Computed values

Formula & Method & Remark & E_v(film) - E_v(substrate) [eV] & E_c(film) - E_c(substrate) [eV] \\
\hline
R-3m Bi2Te3(0001)/Fd-3m Si(111) interface, coincidence cell 3 & r²SCAN+rVV10 with HSE06 band edges & - & -0.286 & -1.14 \\
Fm-3m ZrO2(110) on P3221 SiO2(01-11), fit 2 & r²SCAN+rVV10 with HSE06 band edges & - & 0.598 & -2.27 \\
P-3m1 CaI2(0001)/R-3m RbPrSe2(0001) interface & r²SCAN+rVV10 with HSE06 band edges & 4f levels left out & -3.72 & -1.95 \\
Fm-3m K2SnCl6(100) on Fm-3m BaTe(100) & r²SCAN+rVV10 with HSE06 band edges & - & -2.79 & -1.14 \\
R-3m RbSmO2(0001)/P-3m1 MgI2(0001) interface & r²SCAN+rVV10 with HSE06 band edges & 4f levels left out & 3.33 & 4.07 \\
P-1 In4Sn3O12(01-1)/Fm-3m HfO2(111) interface & r²SCAN+rVV10 with HSE06 band edges & - & -0.562 & -3.21 \\
I4/mmm CsAuCl3(001)/I-4 Cu2ZnSnS4(001) interface & r²SCAN+rVV10 with HSE06 band edges & - & 0.0466 & -0.444 \\
P4/nmm SnO(001)/P-4m2 InGaAs2(001) [zincblende (100)] interface & r²SCAN+rVV10 with HSE06 band edges & - & -0.280 & -0.597 \\
P-3m1 CaZn2As2(10-11) on P21/c HfO2(10-1) & r²SCAN+rVV10 with HSE06 band edges & - & 3.96 & -0.487 \\
P3121 B2O3(01-11) on P212121 GeF2(011) & r²SCAN+rVV10 with HSE06 band edges & - & -2.01 & 1.36 \\
Pm-3m BaSnO3(110)/I-42d CuInSe2(110) interface & r²SCAN+rVV10 with HSE06 band edges & - & -2.50 & -0.662 \\
R3c BiFeO3(11-20)/Fm-3m K2Se(110) interface & r²SCAN+rVV10 with HSE06 band edges & - & -0.560 & -0.141 \\
I-42d AgGaSe2(101)/I4/mmm Ba2ZnN2(110) interface & r²SCAN+rVV10 with HSE06 band edges & - & -0.0225 & 0.182 \\
I4/mmm Bi2O2Se(112)/P-3m1 SrMg2As2(10-11) interface & r²SCAN+rVV10 with HSE06 band edges & - & -0.929 & -1.84 \\
P-3m1 SnSe2(0001)/Pnma TaVO5(100) interface & r²SCAN+rVV10 with HSE06 band edges & - & 2.93 & 0.703 \\
P3121 GeO2(10-10)/P63/mmc InGaO3(0001) interface & r²SCAN+rVV10 with HSE06 band edges & - & 0.0269 & 2.16 \\